Computed values

Compound & Case & Theory & Remark & Result \\
\hline
α-cristobalite SiO2(101) with 4.9 single silanols per nm² & reaction O-SiMe(NMe2)2* + NH3 → O-SiMe(NH2)(NMe2)* + HNMe2 (co-reactant's ligand exchange; following O-H* + SiMe(NMe2)3 → O-SiMe(NMe2)2* + HNMe2; the grafted Si is bonded to one O of the surface), 1.63 nm² cell & HSE06-D3(BJ)//r²SCAN+rVV10 with a ωB97M-V cluster correction & not checked against measurements & reactant adsorption energy (negative if bound) -0.66 eV; overall reaction energy ΔE (isolated reactants → isolated products) 0.05 eV; energy of reaction with all products still adsorbed, relative to the isolated reactants -0.33 eV; ΔE for desorption of the volatile product 0.38 eV \\
pristine MgO(100) surface & ligand transfer O* + TiF4 → O-TiF3* + F*, which hands F to a top Mg atom (originally bonded to 5 O), 1.41 nm² surface cell & r²SCAN+rVV10 & not checked against measurements & adsorption energy before reaction (negative if bound) -2.50 eV; ΔE_rxn (separated reactants → product) -0.10 eV \\
Ge(110), with one H on each top Ge atom & etch step (*Ge)(*GeH)GeF2 + H2O(g) → (*Ge)GeF2(OH) + *GeH2 (H2O breaking the Ge-Ge chain bond; once the site has reacted with 1 HF), 1.36 nm² cell & r²SCAN+rVV10 & not checked against measurements & reactant adsorption energy (negative if bound) -0.33 eV; ΔE (separated reactants → product) 0.31 eV \\
Si(100)-(2×1), with one F on each dimer atom & etch step (*Si)2(*SiF)SiF + CF2(g) → (*Si)(*SiF)SiF-CF2-*Si (CF2 inserting into the Si-Si back bond), 1.18 nm² cell & RPBE//r²SCAN+rVV10 & not checked against measurements & reactant adsorption energy (negative if bound) 0.18 eV; ΔE (separated reactants → product) -0.83 eV \\